Computed values

At the HSEsol level, a slab model of the (11-20) surface of CdGeN2 (slab thickness of about 8 Å, indexed in the ordered cell, Cd atoms nearest the surface replaced with Pb) shows an electron affinity of 3.97 eV. At the DFT-PBE level, a Sn_Al center in ordered Sc0.25Ga0.5Al0.25N [P3m1] (site fraction 1/4) (remark: doubtful) shows a net spin moment of the cell of 0.438 μB and a largest spin moment on one atom of 0.038 μB. According to revPBE, ordered Ti0.4Zr0.6N [Immm] has a density of states within about 0.4 eV of the Fermi level of 0.391 states/eV per atom. At the PET-OMat-S (machine-learned potential) level, AgCuAs2S2 [Pmn21] shows a lowest optical phonon at the zone centre (negative if imaginary) of 19.52 cm⁻¹. At the DFT-PBE level, zircon-type BNbO4 shows a hole mass (harmonic mean over directions) of 1.895 m_e. At the DFT-r2SCAN level, the YNbO4(010) surface [Imm2] (13.2 Å thick film) shows a mean distance to the nearest neighbour of 1.935 Å, a distance between the film's outermost nuclei of 12.02 Å and a shortest distance between two atoms of 1.713 Å. At the PET-OMat-S (machine-learned potential) level, a neutral Va_Cd center in Na2CdPb [F-43m] (32-atom supercell, referenced to the pure elements) shows a formation energy of 0.39 eV. At the rev-vdW-DF2 level, the wurtzite AlAs(10-10) surface [P63mc] (6.9 Å thick film) shows an ionization energy of 5.59 eV. When AlAs (F-43m) is measured, the ionisation energy is 6 eV. At the DFT-PBEsol level, the ordered PtGe0.5Si0.5(001) surface [P21] (10.9 Å thick film) shows a surface energy of 0.93 J/m². At the HSEsol level, a two-dimensional crystal of ordered BiSbS1.5Te1.5 shows an electron affinity of 4.74 eV. At the DFT-PBEsol level, Nb6PtAu [Pm-3] shows a calculated band gap of 0.00 eV. At the PBE+D3(BJ) level, a neutral Ga_i center in ordered In0.75Ga0.25Te0.5Se0.5 [P3m1] (32-atom supercell, referenced to the pure elements) shows a formation energy of 1.02 eV.